4H-silicon carbide, Si-site Be next to Si-site Ti, hk configuration on Si sites, total magnetic moment 1 μ_B for q = -1 and 0 μ_B for q = -2
functional: HISS + one-dimensional multiphonon theory with HSE06 coupling
remark: the carrier changes its orbital on the way; such values missed their lab check badly, and real capture can be far faster
direct nonradiative multiphonon electron capture cross section at room temperature, initial charge state -1: 2e-22 cm²